Hf<sub>2</sub>MoIn (space group P4/mmm), 2 GPa
functional: r2SCAN-L
density of states within about 0.2 eV of the Fermi level: 0.538 states/eV per atom
mean Fermi velocity: 4.253 10⁵ m/s

Y<sub>2</sub>AsN (space group P4/mmm)
functional: r2SCAN
volume: 20.0 Å³/atom

B4 magnesium selenide, uniaxial [1-100] strain of +0.75%
functional: r2SCAN
remark: without LO-TO splitting
top optical phonon: 299 cm-1

Hf<sub>3</sub>N<sub>4</sub> (hafnium(IV) nitride) (space group C2/m)
functional: LDA
theoretical band gap: 0.84 eV
measured: Hf3N4 (cubic (c-Hf3N4), I-43d): band gap 1.8 eV

RbLi2SbBr6 (space group R-3), -1.6% biaxial strain in the (0001) plane
functional: PET-MAD-S 1.6 (machine-learned potential)
volume: 33.7 Å³/atom

Sr2SiF8 (space group C2/m), +3% uniaxial strain along [001], other dimensions held
functional: PBEsol
lowest optical phonon at the zone centre (negative if imaginary): 79.74 cm⁻¹

Al2B2N2SbAs (space group Cm)
functional: PET-OMat-S (machine-learned potential)
lowest optical phonon at the zone centre (negative if imaginary): 101.7 cm⁻¹

TiTaV<sub>2</sub>Ge<sub>2</sub> (space group P4mm)
functional: PBEsol
bulk modulus: 187 GPa

Ti<sub>4</sub>Ag (space group I4/mmm)
functional: PBEsol
density of states within about 0.2 eV of the Fermi level: 1.265 states/eV per atom
shear modulus (Hill average): 45.34 GPa
Young's modulus (Hill average): 120.6 GPa
elastic constant C11: 190.1 GPa
elastic constant C12: 55.62 GPa
elastic constant C13: 104.6 GPa

Li<sub>2</sub>GeI<sub>4</sub> (space group C2/m)
functional: SCAN
volume: 31.7 Å³/atom

CuAl<sub>3</sub>As<sub>2</sub>Se<sub>2</sub> (space group P-4m2)
functional: r2SCAN
remark: doubtful
mean electron mass: 0.44 m_e

BaAgAl (space group P4/nmm)
functional: WC
volume: 28.4 Å³/atom

PbVAsO<sub>6</sub> (space group P312)
functional: r2SCAN
lattice constant a: 4.968 Å
lattice constant c: 5.365 Å
density: 6.212 g/cm³
mean distance to the nearest neighbour: 1.917 Å

KInO<sub>2</sub> (space group P6<sub>3</sub>/mmc)
functional: HSE06
mean electron mass: 0.32 m_e

scheelite-type strontium molybdate, biaxial ε<sub>∥</sub> = +0.75%, (001) plane
functional: r2SCAN
static permittivity: 9.3
measured: unstrained SrMoO4 (I41/a): static permittivity 9.49 (ceramic, microwave frequency)

Mn2GaB6 (space group R-3m)
functional: HSE06
remark: without LO-TO splitting
top optical phonon: 878 cm-1

MgScAuPt (space group P4mm)
functional: r2SCAN
density: 10.85 g/cm³
mean distance to the nearest neighbour: 2.807 Å
lattice constant a: 3.295 Å
lattice constant c: 6.505 Å
mean distance from the Au site to its 14 nearest neighbours: 3.053 Å

CuAl (space group Amm2)
functional: LDA
density of states within about 0.2 eV of the Fermi level: 0.277 states/eV per atom

Ta<sub>2</sub>Pd (space group P4/nmm)
functional: r2SCAN
density of states within about 0.2 eV of the Fermi level: 0.787 states/eV per atom
Drude plasma energy (mean over directions): 5.157 eV
Drude plasma energy (in the basal plane): 5.665 eV
Drude plasma energy (along c): 3.949 eV
resistivity times mean free path, ρλ (mean over directions): 8.895 10⁻¹⁶ Ω m²
resistivity times mean free path, ρλ (in the basal plane): 7.451 10⁻¹⁶ Ω m²

YVN2 (space group P63/mmc), on the lattice of YNbN2
functional: PBEsol
theoretical band gap: 0.00 eV

Ru<sub>3</sub>Al<sub>5</sub> (space group P2/m)
functional: PET-MAD-S 1.6 (machine-learned potential)
lowest optical phonon at the zone centre (negative if imaginary): 90.60 cm⁻¹

CaNiAu (space group Imma)
functional: r2SCAN
density of states within about 0.2 eV of the Fermi level: 0.454 states/eV per atom
Drude plasma energy (mean over directions): 3.424 eV
resistivity times mean free path, ρλ (mean over directions): 20.54 10⁻¹⁶ Ω m²

LiZnH<sub>3</sub> (space group R-3c)
functional: HISS
bulk modulus: 27 GPa

Al<sub>3</sub>InP<sub>2</sub>Sb<sub>2</sub> (space group Cm)
functional: PBEsol
remark: doubtful
hole mass (harmonic mean over directions): 0.357 m_e